DFT results

With SOGGA11, we obtain for tetragonal Ca₃V₂O₇ in I4/mmm, #139 a density of states within about 0.4 eV of the Fermi level of 0.319 states/eV per atom, a spin polarisation near the Fermi level of 1.65 % and a largest spin moment on one atom of 0.046 μB.
Calculations on Ag2Cu7 in P-31m with r2SCAN+rVV10 yield a density of states within about 0.2 eV of the Fermi level of 0.272 states/eV per atom.
Calculations on monoclinic Nb₃VSe₁₀ in Pm, #6 (under biaxial strain of +2% in the (001) plane, other dimensions fixed) with rev-vdW-DF2 yield a density of states within about 0.4 eV of the Fermi level of 0.292 states/eV per atom, an energy relative to the unstrained cell of 6.769 meV/atom and a mean in-plane stress, positive in tension of 2.037 GPa.
With MS-B86bl, we obtain for tetragonal Ti₂Rh₂Co₂ZnAl in P4̄m2, #115 (P4̄m2 ordered phase, 100% dissimilar pairs) a density of states within about 0.4 eV of the Fermi level of 0.610 states/eV per atom.
With HSE06, we obtain for monoclinic K₂PdHg₂Cl₈ in C2/m, #12 a computed smallest direct gap of 3.480 eV.
Calculations on monoclinic ordered AlSe₀.₅S₀.₅ in P2₁/m, #11 (lattice parameters set to Ga₂SeS values) with r2SCAN+D3(BJ) (remark: doubtful) yield a bulk modulus of 37 GPa.
Calculations on CrSbF6 in R-3 with HSE06 (remark: doubtful: it relaxed to a cell whose proportions differ from the given one's by over 8%) yield a largest spin moment on one atom of 2.876 μB.
Calculations on tetragonal Sc₅PtAg₄ in P4/mmm, #123 with r2SCAN yield a bulk modulus of 98 GPa.
Calculations on orthorhombic MgHf₄TiNi₆ in Imm2, #44 (biaxially strained by -0.5% in the (001) plane) with CHGNet 0.3.0 (machine-learned potential) yield a volume of 15.4 Å³ per atom.
Calculations on trigonal Ti₃Mo₃CN₂ in P31m, #157 (lattice parameters set to Zr₃Ti₃CN₂ values) with PBEsol yield a density of states within about 0.2 eV of the Fermi level of 0.420 states/eV per atom.
Calculations on BaBiCuTe3 in Cmcm with PET-OMAD-S (machine-learned potential) yield a volume of 30.8 Å³ per atom.
With PBEsol, we obtain for trigonal Pb₅SnS₃Te₃ in P3m1, #156 (uniaxial strain ε = -2.4% along [0001]) (remark: doubtful: the gap is so narrow that the bands may be inverted) a hole mass (harmonic mean over directions) of 0.097 m_e.
Calculations on trigonal Nb₃WAl₂C₂ in P3m1, #156 with PBEsol yield a density of states within about 0.2 eV of the Fermi level of 0.367 states/eV per atom, a shear modulus (Hill average) of 125.2 GPa, a Young's modulus (Hill average) of 308.6 GPa, an elastic constant C11 of 339.9 GPa, an elastic constant C12 of 89.34 GPa and an elastic constant C13 of 140.0 GPa.
Calculations on orthorhombic ZrZnPbAl in Pmmm, #47 (biaxially strained by -1.6% in the (001) plane) with GAM (remark: doubtful) yield a mean Fermi velocity of 5.851 10⁵ m/s.
Calculations on tetragonal Hf₂TaVCr₈ in P4̄m2, #115 with HSE06 yield an energy of formation of 0.68 eV per atom.
With r2SCAN+rVV10, we obtain for InAl3STe5 in Cm (at 1.5 GPa) a hole mass (harmonic mean over directions) of 0.740 m_e.
Calculations on Fe7Pt in Pmmm with PBEsol yield a bulk modulus of 191 GPa.
With PBEsol, we obtain for monoclinic SnGe₅Se₁₂ in C2, #5 (uniaxial strain ε = +2% along [100]) a computed band gap of 1.44 eV.
Calculations on hexagonal Y₃CuAg₂Ga₃ in P6̄2m, #189 with PET-MAD-S 1.6 (machine-learned potential) yield an energy of formation of -0.52 eV per atom.
Calculations on monoclinic Cr₂TaHfC₄ in P2/m, #10 with MACE-MPA-0 (machine-learned potential) (remark: not the ground state) yield a volume of 9.9 Å³ per atom.
With r2SCAN+D3(BJ)-ATM, we obtain for La4Al2O in I4/mmm a volume of 28.5 Å³ per atom.
Calculations on triclinic SrCaMg₄Al₄N₈ in P1, #1 (biaxially strained by +2.25% in the (001) plane) with PBEsol yield a volume of 12.5 Å³ per atom.
With r2SCAN, we obtain for trigonal V₃FeAl₂C₂ in P3m1, #156 (biaxially strained by +2% in the (0001) plane) a strain normal to the (0001) plane of -1.334 %.
With optPBE-vdW, we obtain for Ti6TaAl5 in Cmmm a density of states within about 0.4 eV of the Fermi level of 0.912 states/eV per atom.
Calculations on monoclinic Zn₂MoO₄ in C2/c, #15 (uniaxial strain ε = +2.4% along [010]) with PBEsol (remark: doubtful) yield a mean electron mass of 0.46 electron masses.
With PBEsol, we obtain for monoclinic Ca₂MgO₂I₂ in C2/m, #12 a volume of 22.2 Å³ per atom.
Calculations on Au4GeSb3 in Pm-3m with r2SCAN yield a computed band gap of 0.00 eV.
Calculations on Fe3PtPd2Ni2 in Amm2 (-0.5% biaxial strain in the (010) plane) with PET-OMat-S (machine-learned potential) yield a volume of 13.1 Å³ per atom.
With MS-PBEl, we obtain for cubic ordered CoSi₁.₅Ge₀.₅ in Pn3̄m, #224 a density of states within about 0.4 eV of the Fermi level of 0.326 states/eV per atom.
Calculations on orthorhombic TaMoSi in Pnma, #62 with PET-OMat-S (machine-learned potential) (remark: without LO-TO splitting) yield a top optical phonon of 451 cm⁻¹.
Calculations on hexagonal GdNiGe in P6₃/mmc, #194 with PET-OMat-S (machine-learned potential) (remark: doubtful: it relaxed to a cell whose proportions differ from the given one's by over 8%) yield a bulk modulus of 81 GPa.
Calculations on tetragonal La₂CoAuC in P4/mmm, #123 with PBEsol (remark: without LO-TO splitting) yield a top optical phonon of 767 cm⁻¹.